First-principles data

crystal; symmetry; system; method; remark; result
zircon (ZrSiO₄); -; oxygen vacancy, charge -1, spin 1/2, about Cs symmetry, nucleus: Si with 3 O at 1.68 to 1.69 Å, 3.25 Å from the atom with the most spin; r2SCAN on HSE06 geometries; -; Voronoi atomic spin population ρ 0.037 electrons
gaseous RhBr3; -; name: rhodium tribromide; r2SCAN-D4//ωB97X-D3(BJ); "not checked against measurements; a ground state's spin is unsure; the ion may have a lower form"; adiabatic ionisation potential (AIP) 8.83 eV
normal spinel magnesium aluminium oxide; -; arsenic at the aluminum position; G₀W₀@r2SCAN + r2SCAN relaxation energies; "the host's gap may be too narrow; not converged with the cell's size; not checked against measurements"; "E(2+/0) - E_VBM 4.42 eV; E(0/2−) - E_VBM 7.00 eV"
interstitial O₂ molecule in amorphous In-Ga-Zn oxide (In:Ga:Zn = 2:1:3); -; at a site beside a void where it rests at charge 0 as a triplet O2 molecule, with O bonded to Zn at 2.29 Å, and O bonded to In at 2.55 Å; HSE06; "a learned potential made the glass; not checked against measurements, and a related check on crystals missed; one site in one model; includes a lasting rearrangement of the glass"; "E_CBM - E(0/2−) 1.10 eV; E_CBM - E(1−/2−) 1.09 eV"
a-InGaZnO (In:Ga:Zn = 5:1:3); -; "O atom (bonded to 2 In and 1 Zn; to 3 In and 1 Zn without the defect; 3.30 Å from the defect) at an O vacancy (charge +2; the missing O was bonded to 3 In and 1 Zn; nearest metals Zn at 2.1 Å, In at 2.5 Å, In at 2.8 Å, In at 2.9 Å and Zn at 3.2 Å)"; r2SCAN; "not checked against measurements; a learned potential made the glass; includes a lasting rearrangement of the glass; without the cell's charged background, about 0.2 eV higher per unit of positive charge; with the core hole its sign may differ"; "initial-state ΔBE(O 1s) vs. the O mean in the defect-free film -0.66 eV; initial-state contribution to the O 1s binding energy shift, referenced to the same atom with no defect present -0.26 eV"
perovskite-type SrTiO₃ in which barium replaces 4 of the strontium atoms in 8 formula units; -; one quasi-random cell, (110) film at +2% biaxial strain, space group Cc, pseudocubic axes a ≤ b, single domain at 0 K and fixed strain; PBEsol; "the same calculation in r2SCAN+rVV10 missed its lab check; for one orientation of the dopants; the cell is polar, so this may be a frozen ferroelectric's response; omits the quantum motion that keeps real SrTiO3 non-polar"; "average static dielectric constant 66.8; zero-frequency dielectric constant for E ⊥ film plane 76.2; static dielectric constant along a 75.8; static permittivity εb 75.8; c-axis static κ 48.9"
aqueous conversion of [Cd(H2O)7]²⁺ (capped trigonal prismatic, singlet) to [Cd(H2O)6]²⁺ (octahedral, singlet); -; water gained or lost referenced to the liquid; ωB97M-V/SMD//B3LYP-D4 with no outer waters; not checked against measurements; standard Gibbs free energy change at 25 °C -4.4 kJ mol⁻¹
e + TeO₃ → O + TeO₂+ + 2e (dissociative ionization, gas phase); -; -; PBE0-D3(BJ)//ωB97X-D3(BJ); not checked against measurements; thermochemical reaction threshold ΔE(0 K) 12.42 eV
CH₃CCCCH₃(ads) → CH₃CC(ads) + CH₃C(ads) on RuAl(100) with Al termination; -; -; RPBE//rev-vdW-DF2; not checked against measurements; reaction energy with each species adsorbed separately 1.25 eV
slab of hexagonal wurtzite Al₀.₇₅Sc₀.₂₅N(0001) in contact on both sides with the (0001) surface of short-circuited zirconium electrodes; -; thickness: 8 cation planes, alloy ordering: zigzag chains of the minority cation, electrodes: hcp Zr strained to the film, domain state: single; LDA on r2SCAN+rVV10 geometries; "the same calculation in HSE06 missed its lab check; an interface reacted"; "electron barrier Φe at the interface with negative bound polarization charge 0.60 eV; Φn (P pointing toward the interface) 1.40 eV; hole Schottky barrier height with polarization pointing away from the interface 3.03 eV; hole barrier height for polarization directed toward the interface 2.22 eV"
theta-CuAl2; I4/mcm; Si on Cu's site; PBEsol; not checked against measurements; "minimum principal component of the elastic dipole tensor (positive = expansive) 1.9 eV; middle principal value of the elastic dipole tensor Pij (positive = expands the crystal) 1.9 eV; highest principal component of the elastic dipole tensor, P_max (positive for expansion of the host) 4.6 eV"
Ag_6 cluster on the clean wurtzite ZnO(101̄0) surface; -; most favorable adsorption geometry found, cluster unreacted with the surface; rev-vdW-DF2; the same calculation in r2SCAN+rVV10 missed its lab check; "island binding energy per atom with respect to well-separated adatoms (> 0 if bound) 0.85 eV; energy required to detach a single atom from the cluster onto the bare surface as an isolated adatom 0.95 eV; E_form per atom (vs. bulk metal) 0.77 eV; E_bind per atom, free-atom reference (positive = stable) 2.00 eV; energy required to break up into separate 4- and 2-atom clusters on the surface 0.50 eV; energy required to break up into separate 3- and 3-atom clusters on the surface 1.10 eV"
gaseous In(SH); -; name: (sulfanyl)indium; ωB97X-D3(BJ); -; "harmonic wavenumber of normal mode 1 of 3 in order of increasing frequency 318 cm^-1; harmonic wavenumber of normal mode 2 of 3 in order of increasing frequency 485 cm^-1; harmonic wavenumber of normal mode 3 of 3 in order of increasing frequency 2732 cm^-1"
single Pt atom adsorbed on a free-standing 1H-MoS₂ monolayer containing one substitutional Nb at one Mo site; -; -; r2SCAN+rVV10; not checked against measurements; through-plane migration barrier across the sheet from the landing site 3.92 eV
amorphous InGaZnO4 (cooled at 3 K/ps); -; "Zn atom (neighbours O at 1.90, 1.94 and 1.98 Å; nearest metal In at 2.93 Å; 2.08 Å from the defect) at an O vacancy (charge +1; the missing O was bonded to 1 Ga and 3 Zn; nearest metals Ga at 1.9 Å, Zn at 2.1 Å, Zn at 2.8 Å, Zn at 3.1 Å and Ga at 3.3 Å)"; LAK on r2SCAN geometries; "a learned potential made the glass; it may ionize in a larger cell; this form is never the stable one in HSE06"; "integrated s spin density within the atom's PAW sphere 0.007 electrons; p-projected spin density integrated over the atomic PAW sphere 0.009 electrons; d-projected spin population within the atomic PAW sphere 0.009 electrons"
gaseous SiCl2(SMe2); -; name: dichloro(dimethyl sulfide)silicon; ωB97X-D3(BJ); -; "center-to-ligand Si-Cl separation 2.129 angstrom; d(Si–S) 2.412 angstrom; Cl–Si–Cl angle 100 deg; smallest ∠(Cl–Si–S) 89 deg; maximum Cl–Si–S valence angle 93 deg"
clean TiN (100) facet; -; "reaction [C4H4N]* + MoO2Cl2 → Cl* + [C4H4N]MoO2Cl* at a full inhibitor layer of pyrrole (bound by pyrrole → C4H4N* + ½ H2; 3.9 per nm²), supercell area of 1.78 nm²"; optB88-vdW//r2SCAN+rVV10; "not checked against measurements; other bonds change too"; final-state energy with products adsorbed, relative to reactants at infinite separation -1.73 eV
the reaction SiF* → F* + Si* on Mo(321); -; -; optB88-vdW//rev-vdW-DF2; not checked against measurements; reaction energy with each species adsorbed separately -0.73 eV
AsHgK; P6₃/mmc, #194; relaxed using the r2SCAN functional; PBEsol; "without dispersion, so weakly bound layers or chains may lie too far apart; its Fermi surface is small, so slight doping could change this greatly; it has a gap, or nearly one, in some functional, so may be no metal"; "product of bulk resistivity and electron mean free path for current along a, with constant mean free path 272 ×10⁻¹⁶ Ω m²; c-axis ρ₀λ figure of merit in the constant-mean-free-path approximation 4170 ×10⁻¹⁶ Ω m²; resistivity scaling figure of merit ρλ (constant-λ approximation, from orientation-averaged σ) 395 ×10⁻¹⁶ Ω m²"
gaseous WH2F3; -; name: trifluorodihydridotungsten; ωB97M-V//ωB97X-D3(BJ); -; change in cation energy upon geometry optimization from the neutral structure -0.40 eV
gas-phase reaction CoCp(CO) + SiH3OH → CoH(OSiH3)Cp(CO); -; "second reactant: a molecular model of a lone silanol, in its smallest model; surface modeled: silica"; transition-state theory with Eckart tunneling on PW6B95-D3(BJ)//ωB97X-D3(BJ); "not checked against measurements; needs a change of spin, so may be far slower"; "log10 k (k in cm³ molecule⁻¹ s⁻¹, 100 °C, singlet path, high-pressure limit) -29.7; log10 k (k in cm³ molecule⁻¹ s⁻¹, 200 °C, singlet path, high-pressure limit) -26.8; log10 k (k in cm³ molecule⁻¹ s⁻¹, 300 °C, singlet path, high-pressure limit) -24.9; log10 k (k in cm³ molecule⁻¹ s⁻¹, 400 °C, singlet path, high-pressure limit) -23.5"
La in place of Al in the a-Al₂O₃ stack between W(110) electrodes, with an added 6.2 O/nm²; -; 2.9 Å from the outermost electrode plane at interface 1, site bonded to 4 O, 8.8×10¹³ cm⁻²; PBEsol; one site in one model; "number of electrons transferred from the defect to the electrode (Bader) 0.30; Bader charge on La 2.03 e"
In-Zn-O in the amorphous phase (In:Zn at. ratio 1:3); -; "Zn atom (bonded to 4 O; 3.40 Å from the defect) at interstitial H (charge -1; as a hydroxyl; nearest metals Zn at 2.4 Å, Zn at 2.4 Å, In at 2.5 Å, In at 2.6 Å and Zn at 3.4 Å)"; r2SCAN; "not checked against measurements; a learned potential made the glass; it may ionize in a larger cell; metals trap two of the electrons, and in HSE06 such forms are almost never as stable as charge +1; without the cell's charged background, about 0.2 eV higher per unit of positive charge; with the core hole its sign may differ"; "initial-state ΔBE(Zn 1s) vs. the Zn mean in the defect-free film -0.41 eV; initial-state contribution to the Zn 1s binding energy shift, referenced to the same atom with no defect present -0.03 eV"
perovskite BaZrO3 with 1 Ca for Ba in 8 formula units; -; stress-free, space group Pm, pseudocubic axes a ≤ b ≤ c; LDA; the same calculation in PBEsol on the r2SCAN+rVV10 structure missed its lab check; "optical relative permittivity parallel to a 4.87; ε∞ along b 4.85; high-frequency dielectric constant along c 4.94"
gas-phase dissociative electron attachment e⁻ + SeMe(SMe) → SeMe⁻ + SMe; -; -; r2SCAN-D4//ωB97X-D3(BJ); not checked against measurements; thermochemical reaction threshold ΔE(0 K) 0.68 eV
Si₂H₆(ads) → SiH₃SiH₂(ads) + H(ads) on Ir(111) at a Si precoverage of 7.8 nm⁻²; -; A = 1.03 nm²; r2SCAN+rVV10//rev-vdW-DF2; not checked against measurements; reaction energy with each species adsorbed separately -1.41 eV
wurtzite gallium mononitride; P6₃mc, #186; strontium at the gallium position, N↑ − N↓ equivalent to 2 μB at q = +1 and 1 μB at q = 0; HSE06; -; "E(1+/0) - E_VBM 0.27 eV; E_CBM - E(1+/0) 2.95 eV"
gaseous titanium tetrabromide (TiBr4); -; "Br atom (bonded to Ti; one of 4 alike), molecule in vacuo"; r2SCAN on r2SCAN+rVV10 geometries; -; "ground-state QTAIM charge of Br -0.46 e; q_Bader(Br) with the core hole (hole charge included) 0.16 e"
gas-phase reaction Ru(iPrCp)2 → Ru(iPrCp) + iPrCp; -; -; CCSD(T)//PBE0-D3(BJ); not checked against measurements; BDE_298 615.8 kJ mol⁻¹
homogeneous gas reaction Ga(CH₃)₃ + CH₃ → Ga(CH₂)(CH₃)₂ + CH₄ (abstraction route); -; -; r2SCAN-D4//ωB97X-D3(BJ); -; ΔrH(298 K) -22.2 kJ mol⁻¹
transition state of the gas-phase reaction MoOF4 + SiH3NHSiH3 → Mo(N(SiH3)2)(OH)F4; -; "singlet path; second reactant: a molecular model of an imide bridge; surface modeled: silicon nitride"; ωB97X-D3(BJ); -; "r(H–N) for the bond being broken 1.49 angstrom; bond order (Mayer) of the H–N bond undergoing cleavage 0.22; distance between the Mo and N atoms of the bond being made 2.13 angstrom; Mo–N Mayer bond order (forming bond) 0.74; distance between the H and O atoms of the bond being made 1.09 angstrom; H–O Mayer bond order (forming bond) 0.66"
α-quartz silicon(IV) oxide; P3₂21, #154; antimony at the silicon position, total spin moment of 1 μB in the 0 charge state and 0 μB in the -1 charge state, with a metastable structure in the 0 charge state; DD-r2SCAN; -; "mass-weighted lattice relaxation ΔQ between the 0 and -1 charge states 4.06 amu^½ Å; largest single-atom relaxation between charge states 0 and -1 0.26 angstrom"